Computed values

When Th diffusion along the coincidence interface of Ir(111) with bcc Ta(110) (matched at 6:5 surface cells, rotated by 19.5°, Ta strained by 0.8% and -1.3%) is calculated with PBEsol (remark: the same calculation in r2SCAN missed its lab check; an idealized interface; may depend on the cell's width), the migration barrier of the pair of substitutional Th and a vacancy on Ir sites (along [-101]) is 2.40 eV and the migration barrier of the pair of substitutional Th and a vacancy on Ir sites (along [1-21]) is 2.40 eV.